r²SCAN predicts that amorphous In85W15 oxide (remark: a learned potential made the glass) has a static dielectric constant of 17.8. r²SCAN+rVV10 predicts that a-HfO2-MgO-La2O3-SrO (20.5 mol% MgO, 15.1 mol% SrO and 8.1 mol% La2O3, balance HfO2) (remark: a learned potential made the glass) has a volumetric mass density of 7.273 g/cm^3, a modulus of elasticity of 114 GPa, an average coordination number of the cations of 6.05, a bond length averaged over all bonds of 2.227 Å and a formation energy of -3.56 eV per atom. r²SCAN+rVV10 predicts that a-Si0.54N0.46 (ρ = 2.981 g/cm³) (remark: a learned potential made the glass) has a modulus of elasticity of 229 GPa, a bond length averaged over all bonds of 1.880 Å, a formation energy of -0.746 eV per atom and a pressure of 1.7 GPa. r²SCAN with HSE06's shift gives a-Si0.48N0.52 (ρ = 3.041 g/cm³) (remark: a learned potential made the glass; this method failed a lab check: refractive index) a n(633 nm) of 2.408. r²SCAN gives a-In0.46Ga0.27Zn0.27O1.365 (remark: a learned potential made the glass) a static dielectric constant of 14.0. r²SCAN+rVV10 gives a-Se44Te26As17Sb13 (remark: a learned potential made the glass) a volumetric mass density of 5.108 g/cm^3, a modulus of elasticity of 17.4 GPa, a bond length averaged over all bonds of 2.605 Å and a formation energy of -0.0266 eV per atom. r²SCAN predicts that a-Al2O3-MgO-P2O5-SiO2 (27.2 mol% MgO, 12.8 mol% SiO2 and 11.2 mol% P2O5, balance Al2O3) (remark: a learned potential made the glass) has a static dielectric constant of 7.60. r²SCAN predicts that amorphous Si55Ge45 oxide (remark: a learned potential made the glass) has a static dielectric constant of 4.43. r²SCAN with HSE06's shift predicts that amorphous ZnO-doped SiO2 (7 mol% ZnO) (remark: a learned potential made the glass) has a calculated optical band gap E_g from the Tauc plot of 6.49 eV and a n(633 nm) of 1.483. HSE predicts that a-Si0.56Y0.26Al0.18O1.32N0.31 (remark: a learned potential made the glass) has a calculated gap with tail states of 4.68 eV. r²SCAN predicts that Fe48Co22Ni19P11 metallic glass (remark: a learned potential made the glass) has a volumetric mass density of 7.823 g/cm^3, an average number of nearest neighbors per atom of 12.4, a bond length averaged over all bonds of 2.537 Å and a formation energy of -0.0576 eV per atom. r²SCAN with HSE06's shift predicts that a-Hf0.7Ti0.23Si0.07O2 (remark: a learned potential made the glass) has a calculated optical band gap E_g from the Tauc plot of 4.33 eV and a n(633 nm) of 2.126.